Formula	Functional	Remark	log10(k_f/s⁻¹) at 200 °C, per site at unit coverages	log10(k_f/s⁻¹) at 300 °C, per site at unit coverages	log10(k_f/s⁻¹) at 400 °C, per site at unit coverages
adsorbate reaction HF* + O* ⟶ OH* + F* on the (0001) surface of cobalt	harmonic transition-state theory on RPBE//rev-vdW-DF2	a lower minimum lies just before the saddle	10.5	10.6	10.6